Np2O5 (P2/c): theory against experiment

### Density
| source | value | notes |
|---|---|---|
| expt. | 8.18 g/cm³ | monoclinic |
| r2SCAN+U | 8.09 g/cm³ | calculated |

### Formation energy
| source | value | notes |
|---|---|---|
| expt. | -2162.7 kJ/mol, or -3.2021 eV/atom | formation enthalpy, single crystal, 298.15 K |
| r2SCAN+U | -3.23 eV/atom | calculated |